Computed values

At the DFT (PBE) level, Si₂GeO₆ [No. 21] (+1% biaxial strain in the (001) plane) shows a strain energy per atom of 0.939 meV per atom and an average in-plane stress (tensile positive) of 1.165 GPa.
According to MACE-MPA-0 (machine-learned potential), IrAl2 [P4/mmm] (+0.5% uniaxial strain along [110]) has a strain energy per atom of 0.160 meV per atom and a uniaxial stress σ (positive in tension) of 0.600 GPa.
At the DFT (PBE) level, ordered Mg₀.₂₅Zn₀.₇₅O [No. 121] (-3% biaxial strain in the (100) plane) shows a strain energy per atom of 7.619 meV per atom and an average in-plane stress (tensile positive) of -3.446 GPa.
According to MACE-MPA-0 (machine-learned potential), Zr₄CN₃ [No. 65] (-0.75% biaxial strain in the (001) plane) has a strain energy per atom of 2.198 meV per atom and an average in-plane stress (tensile positive) of -3.825 GPa.
At the SevenNet-0 (machine-learned potential) level, Co₂PdPtNi₂ [No. 156] (-1.6% uniaxial strain along [0001]) shows a strain energy per atom of 3.060 meV per atom and a uniaxial stress σ (positive in tension) of -4.767 GPa.
According to DFT-LDA, ordered Si₀.₂₅Ge₀.₇₅O₂ [No. 71] (-1% biaxial strain in the (001) plane) has a strain energy per atom of 5.081 meV per atom and an average in-plane stress (tensile positive) of -8.582 GPa.
According to DFT (PBEsol), a sheet of W3S4Se2 (+1.2% biaxial strain in its plane) has a strain energy per atom of 4.262 meV per atom and a mean normal membrane stress (tension positive) of 1.986 N/m.
According to PET-MAD-S 1.6+D3(BJ) (machine-learned potential), Y₃Sc₂InN₆ [No. 6] (+1.8% shear strain between [100] and [010]) has a strain energy per atom of 1.580 meV per atom and a shearing stress of 2.196 GPa.